Computed values

tetragonal Ti₂NbZnN in P4/mmm, no. 123
functional: r2SCAN
modulus of rigidity (G): 73.2 GPa
Young's modulus of elasticity: 194 GPa
negative ratio of transverse to axial strain: 0.33
density: 6.32 g/cm3
bulk modulus under hydrostatic loading: 186 GPa
universal anisotropy factor AU: 2.2

tetragonal Cu₂AuAsS₄ in I4̄2m, no. 121
functional: r2SCAN
density: 5.67 g/cm3